Simulation summary

Compound & Symmetry & Case & Method & Calculated smallest valence-to-conduction band gap at the same k-point [eV] \\
\hline
InGaAlSb3 & Cm & (010) surface, 19.9 Å film & DFT-r2SCAN & 0.860 \\